polar orthorhombic (Pca21) ZrO2 with Ba on 3.12% of the cation sites and compensating vacancies on 1.56% of the O sites, (001) film at -3% biaxial strain, one quasi-random Zr31BaO63 cell by r2SCAN+rVV10 (remark: not checked against measurements) -> direction-averaged clamped-strain static permittivity 23.3, static relative permittivity εr along the film normal at constant strain 27.3, ⟨ε∞⟩ 5.06, clamped static relative permittivity along a (long axis) 19.8, static dielectric constant along b at fixed strain 22.8, static dielectric constant along the polar c axis at fixed strain 27.3